Within r2SCAN meta-GGA, the (10-11) surface of Pd6Te [R-3m] (ending in Pd over Pd, Pd and Pd) is found to have an E$_{vac}$ − E$_F$ of 4.77 eV.

Within r2SCAN with HSE06 band edges, a vacancy on the strontium sublattice in Ruddlesden-Popper Sr$_2$HfO$_4$ [I4/mmm, No. 139] (remark: further charges may be stable; The perfect crystal gains by a distortion that a defect or a carrier set off in another calculation, so it is probably unstable at 0 K, and these numbers are for the undistorted form) is found to have an unpaired electron number in the q = +2 state of 0.00, an unpaired electron number in the q = 0 state of 0.00, an unpaired electron number in the q = -1 state of 1 and an unpaired electron number in the q = -2 state of 0.00.

Within r2SCAN with HSE06 band edges, a nitrogen-for-selenium substitution in Mg$_2$ZnSe$_2$S [Cmc2$_1$, No. 36] (remark: further charges may be stable) is found to have a ZPL position for electron capture by a center of charge 0 of 2.65 eV, a lattice relaxation energy for electron capture by the 0 charge state of 0.52 eV, a mean energy of the phonons coupled to electron capture by a center of charge 0 of 40 meV, a lower bound on the Huang–Rhys factor S for electron capture in charge state 0 of 13.2, a classical NMP barrier (e⁻ capture, initial charge state 0) of 2.15 eV and an emission maximum assuming radiative electron capture by a center of charge 0 of 2.12 eV.

Within PBE0, an yttrium-for-germanium substitution in quartz-type GeO$_2$ (remark: Y_Ge can rearrange into a lower defect) is found to have a trap level E$_t$ − E$_v$ (−1/0) of 2.15 eV.